Simulation summary

β-silicon nitride [No. 176], substitutional As impurity at the Si site, charge -3, As relaxed off the site, like an interstitial beside a vacancy, no free-carrier scattering, 1e20 defects/cm³, averaged over directions
functional: PBEsol (partly with r2SCAN force constants) + T-matrix and Boltzmann transport
remark: the same calculation in r2SCAN missed its lab check on dopants that give free carriers; the defect's scattering is probably a little low; this method makes the pure crystal's conductivity far too high
lattice thermal conductivity at 300 K (free paths limited by boundaries to 20 nm): 13.8 W/(m K)
lattice thermal conductivity at 300 K (free paths limited by boundaries to 100 nm): 22.1 W/(m K)
lattice thermal conductivity at 300 K (free paths limited by boundaries to 1000 nm): 31.9 W/(m K)

zinc-blende boron arsenide, W interstitial, neutral, 1e20 defects/cm³
functional: r2SCAN + T-matrix and Boltzmann transport
remark: this method missed its lab check; rough, as a distortion around the defect is nearly unstable
lattice thermal conductivity at 300 K (with only the defect's force-constant change, as if it had no mass): 89.6 W/(m K)

zinc-blende ZnSe, substitutional As impurity at the Zn site, charge +1, no free-carrier scattering
functional: PBEsol (partly with r2SCAN force constants) + T-matrix and Boltzmann transport
remark: the same calculation in r2SCAN missed its lab check on dopants that give free carriers; the defect's scattering is probably a little low; from a small supercell, whose images affect the defect strongly
lattice thermal conductivity at 300 K (1e17 defects/cm³): 18.1 W/(m K)
lattice thermal conductivity at 300 K (1e18 defects/cm³): 17.9 W/(m K)
lattice thermal conductivity at 300 K (1e19 defects/cm³): 16.3 W/(m K)
lattice thermal conductivity at 300 K (1e20 defects/cm³): 11.1 W/(m K)
lattice thermal conductivity at 300 K (1e21 defects/cm³): 5.08 W/(m K)

wurtzite aluminum nitride [No. 186], Au interstitial, charge +1, no free-carrier scattering, 1e20 defects/cm³, averaged over directions
functional: PBEsol (partly with r2SCAN force constants) + T-matrix and Boltzmann transport
remark: the same calculation in r2SCAN missed its lab check on dopants that give free carriers; the defect's scattering is probably a little low; rough, as an atom is too loosely held to be harmonic
lattice thermal conductivity at 300 K (with only the defect's force-constant change, as if it had no mass): 115 W/(m K)

4H-silicon carbide, substitutional Ru impurity at the C site, 4H polytype, quasi-cubic (k) C site, neutral, 1e20 defects/cm³, averaged over directions
functional: HSE06 (partly with r2SCAN force constants) + T-matrix and Boltzmann transport
remark: the same calculation in r2SCAN missed its lab check; from a small supercell, whose images affect the defect strongly; rough, as it relaxed to another structure than r2SCAN's; that move may be an artifact of one k-point
lattice thermal conductivity at 300 K (free paths limited by boundaries to 20 nm): 22.7 W/(m K)
lattice thermal conductivity at 300 K (free paths limited by boundaries to 100 nm): 43.1 W/(m K)
lattice thermal conductivity at 300 K (free paths limited by boundaries to 1000 nm): 66.4 W/(m K)

alpha-Al2O3 [R-3c], Ta on Al's site, neutral, 2 unpaired electrons, 1e20 defects/cm³
functional: PBEsol (partly with r2SCAN force constants) + T-matrix and Boltzmann transport
remark: the same calculation in r2SCAN missed its lab check; leaves out scattering by the defect's spin or reorientation; may not be converged in the phonon mesh; sensitive to a small gap between the defect's levels
lattice thermal conductivity at 300 K (perpendicular to c): 23.0 W/(m K)
lattice thermal conductivity at 300 K (along c): 22.9 W/(m K)

ZnInGaO4 [R3m], B on In's site, ordered model, charge +3, 1 unpaired electron, B relaxed off the site, no free-carrier scattering, 1e20 defects/cm³, averaged over directions
functional: HSE06 (partly with r2SCAN force constants) + T-matrix and Boltzmann transport
remark: the same calculation in r2SCAN missed its lab check on dopants that give free carriers; leaves out scattering by the defect's spin or reorientation; the real, disordered material conducts heat much less well
lattice thermal conductivity at 300 K (with only the defect's mass change): 22.8 W/(m K)

diamond cubic silicon, substitutional Se dopant, neutral
functional: r2SCAN + T-matrix and Boltzmann transport
remark: this method missed its lab check; rough, as its electronic state depends on the k-points; sensitive to a small gap between the defect's levels
lattice thermal conductivity at 300 K (1e17 defects/cm³): 164 W/(m K)
lattice thermal conductivity at 300 K (1e18 defects/cm³): 158 W/(m K)
lattice thermal conductivity at 300 K (1e19 defects/cm³): 128 W/(m K)
lattice thermal conductivity at 300 K (1e20 defects/cm³): 66.9 W/(m K)

zinc-blende ZnTe, substitutional C impurity at the Zn site, neutral, 1e20 defects/cm³
functional: r2SCAN + T-matrix and Boltzmann transport
remark: this method missed its lab check
lattice thermal conductivity at 300 K (free paths limited by boundaries to 20 nm): 2.46 W/(m K)
lattice thermal conductivity at 300 K (free paths limited by boundaries to 100 nm): 4.58 W/(m K)
lattice thermal conductivity at 300 K (free paths limited by boundaries to 1000 nm): 7.78 W/(m K)

diamond-cubic germanium, Co interstitial, charge +1, 2 unpaired electrons, no free-carrier scattering
functional: HSE06 (partly with r2SCAN force constants) + T-matrix and Boltzmann transport
remark: the same calculation in r2SCAN missed its lab check on dopants that give free carriers; leaves out scattering by the defect's spin or reorientation
lattice thermal conductivity at 300 K (1e17 defects/cm³): 66.5 W/(m K)
lattice thermal conductivity at 300 K (1e18 defects/cm³): 66.3 W/(m K)
lattice thermal conductivity at 300 K (1e19 defects/cm³): 64.5 W/(m K)
lattice thermal conductivity at 300 K (1e20 defects/cm³): 53.7 W/(m K)
lattice thermal conductivity at 300 K (1e21 defects/cm³): 29.6 W/(m K)

monoclinic ZrO2 [P21/c], As on O's site, threefold O site, charge +5, As relaxed off the site, like an interstitial beside a vacancy, no free-carrier scattering, 1e20 defects/cm³, averaged over directions
functional: HSE06 (partly with r2SCAN force constants) + T-matrix and Boltzmann transport
remark: the same calculation in r2SCAN missed its lab check on dopants that give free carriers; the host's anharmonic force constants fit less well than usual
lattice thermal conductivity at 300 K (with only the defect's mass change): 9.88 W/(m K)

hexagonal indium nitride, substitutional Si impurity at the In site, charge +1, no free-carrier scattering, 1e20 defects/cm³, averaged over directions
functional: HSE06 (partly with r2SCAN force constants) + T-matrix and Boltzmann transport
remark: the same calculation in r2SCAN missed its lab check on dopants that give free carriers; the defect's scattering is probably a little low
lattice thermal conductivity at 300 K (with only the defect's force-constant change): 79.3 W/(m K)

α-gallium(III) oxide [No. 167], Al interstitial, charge +3, no free-carrier scattering, averaged over directions
functional: PBEsol (partly with r2SCAN force constants) + T-matrix and Boltzmann transport
remark: the same calculation in r2SCAN missed its lab check on dopants that give free carriers; the defect's scattering is probably a little low
lattice thermal conductivity at 300 K (1e17 defects/cm³): 15.2 W/(m K)
lattice thermal conductivity at 300 K (1e18 defects/cm³): 15.2 W/(m K)
lattice thermal conductivity at 300 K (1e19 defects/cm³): 14.6 W/(m K)
lattice thermal conductivity at 300 K (1e20 defects/cm³): 11.3 W/(m K)
lattice thermal conductivity at 300 K (1e21 defects/cm³): 5.94 W/(m K)

zinc-blende Ge0.5Si0.5, substitutional S impurity at the Ge site, ordered model, neutral, 1e20 defects/cm³
functional: HSE06 (partly with r2SCAN force constants) + T-matrix and Boltzmann transport
remark: the same calculation in r2SCAN missed its lab check; rough, as its electronic state depends on the k-points; the real, disordered material conducts heat much less well; rough, as a distortion around the defect is nearly unstable; the force constants are rough
lattice thermal conductivity at 300 K (free paths limited by boundaries to 20 nm): 7.12 W/(m K)
lattice thermal conductivity at 300 K (free paths limited by boundaries to 100 nm): 12.1 W/(m K)
lattice thermal conductivity at 300 K (free paths limited by boundaries to 1000 nm): 15.7 W/(m K)